Computed values

AlCo<sub>2</sub>Si (Fm-3m) (under biaxial strain of -0.8% in the (110) plane) was studied in vdW-DF2, where its net spin moment equals 0.29 μB per atom.

Within DFT-HSE06, Al<sub>2</sub>Fe<sub>7</sub> (P-3m1) (under biaxial strain of +2.4% in the (0001) plane) is found to have a net spin moment of 2.17 μB per atom.

Rb2V2BrCl5 (Amm2) was studied in DFT-r2SCAN (remark: not the ground state; doubtful: the run may have ended in a false, metastable or unconverged electronic or spin state), where its net spin moment equals 0.45 μB per atom.

Within DFT-r2SCAN, PtVSi (P6<sub>3</sub>/mmc) is found to have a net spin moment of 0.77 μB per atom.